DFT results

| Compound | Symmetry | Case | Theory | Remark | Surface energy γ [J/m2] |
|---|---|---|---|---|---|
| Y2HfN3 | Immm | (103) surface | r2SCAN | - | 1.31 |
| rhombohedral CuGeAsTe | R3m | (101̄4) slab | RPBE | - | 0.28 |
| rhombohedral CdAl₄As₄S | R3m | (112̄0) slab | r2SCAN | - | 0.76 |
| tetragonal AgCuCdSnSe₄ | I4̄ | (123) slab | r2SCAN | - | 0.43 |
| orthorhombic Ag₅SbS₄ | Cmc2₁ | (100) slab | r2SCAN+rVV10 | - | 0.47 |
| D8m pentavanadium trisilicide | - | (111) slab | r2SCAN | - | 2.73 |
| Ag3SeF2 | Immm | (011) surface | r2SCAN+rVV10 | - | 0.62 |
| monoclinic Ga₃SbTe₃ | Cm | (311̄) slab | r2SCAN+rVV10 | - | 0.53 |
| trigonal K₄Hf₅O₁₂ | P3̄m1 | (112̄2) slab | r2SCAN+rVV10 | - | 1.27 |
| tetragonal CaTiO3 | I4/mcm | (310) surface | r2SCAN | - | 1.27 |
| TiSnO4 | P-421m | (100) surface | r2SCAN | - | 1.15 |
| Sc2CSb | P63/mmc | (0001) surface | r2SCAN | - | 1.53 |
| Ir5Pt | P4/mmm | (102) surface | r2SCAN | - | 2.58 |
| orthorhombic Dy₂AsS | Pmmn | (102) slab | r2SCAN+rVV10 | - | 0.90 |
| triclinic La₈TaV₇O₃₂ | P1 | (1̄11) slab | r2SCAN | - | 0.57 |
| Zr3WN6 | Ia-3 | (332) surface | r2SCAN | - | 1.31 |
| Sc3InN2 | P63/mmc | (10-10) surface | r2SCAN | - | 1.31 |
| tetragonal magnesium niobate | P4₂/mnm | (100) slab | r2SCAN | - | 1.04 |
| AlB2-type CaSi2 | P6/mmm | (10-11) surface | r2SCAN | - | 0.47 |
| triclinic LiAg₅Cd₄ | P1̄ | (201) slab | r2SCAN | - | 0.76 |
| monoclinic Sc₄Te₄Se | C2/m | (201) slab | r2SCAN+rVV10 | - | 0.57 |
| Ca2Au5Zn5 | Pmmm | (012) surface | r2SCAN | - | 0.95 |
| Gd15Cu16ScO48 | R3 | (01-12) surface | r2SCAN | perhaps lowered by a distortion | 1.44 |
| monoclinic KTlS | P2₁/m | (101) slab | r2SCAN+rVV10 | - | 0.35 |